1. Pd14CuBi in No. 38: r²SCAN density of states at the Fermi level with spin-orbit coupling 1.21 per eV per atom
2. DyMgSn in I4/mmm: r²SCAN density of states at the Fermi level with spin-orbit coupling 0.33 per eV per atom
3. C14 Ta2Ni3Si: r²SCAN density of states at the Fermi level with spin-orbit coupling 0.60 per eV per atom, atomisation energy per atom including spin-orbit effects 6.07 eV atom⁻¹
4. Rh3Pt2Cu in No. 12: r²SCAN density of states at the Fermi level with spin-orbit coupling 1.19 per eV per atom, atomisation energy per atom including spin-orbit effects 5.01 eV atom⁻¹
5. SrIr2In8 in Pbam: r²SCAN density of states at the Fermi level with spin-orbit coupling 0.19 per eV per atom
6. Ba2AuZn3Sn4 in No. 115: r²SCAN density of states at the Fermi level with spin-orbit coupling 0.30 per eV per atom
7. Au3Zn7 in No. 12: r²SCAN density of states at the Fermi level with spin-orbit coupling 0.23 per eV per atom
8. AgMnTe2 in No. 1: r2SCAN+rVV10 density of states at the Fermi level with spin-orbit coupling 0.29 per eV per atom
9. TaNi2B2 in No. 139: r²SCAN density of states at the Fermi level with spin-orbit coupling 0.42 per eV per atom, atomisation energy per atom including spin-orbit effects 6.36 eV atom⁻¹
10. Sr3Ir2C in C2/c: r²SCAN density of states at the Fermi level with spin-orbit coupling 0.46 per eV per atom
11. Pt2AuZn4 in Cmmm: r²SCAN density of states at the Fermi level with spin-orbit coupling 0.25 per eV per atom
12. CsTl2TeSe in No. 11: r2SCAN+rVV10 density of states at the Fermi level with spin-orbit coupling 0.16 per eV per atom